| formula | space group | case | theory | remark | result |
|---|---|---|---|---|---|
| GeSi4C5 | R3m | - | DFT-PBEsol | - | E<sub>form</sub> 0.5 eV atom⁻¹ |
| ordered Si<sub>0.125</sub>Ge<sub>0.875</sub> | Pmm2, orthorhombic | - | MACE-MPA-0 (machine-learned potential) | - | E<sub>form</sub> 0.0 eV atom⁻¹ |
| CsGeFI<sub>2</sub> | P4/mmm, tetragonal | - | PET-MAD-S 1.6 (machine-learned potential) | without LO-TO splitting | highest-frequency Γ mode without LO–TO splitting 141 cm^-1 |
| Mo4Se3S5 | Cm | -3.6% biaxial strain in the (100) plane | DFT (LDA) | doubtful | effective mass of electrons 0.48 m0 |